TeOSe [P21/m], neutral O vacancy (VO), 24-atom supercell by r2SCAN+D3(BJ) -> mean outward shift of the defect site's first shell of neighbours -0.148 Å, largest shift of a host atom 0.217 Å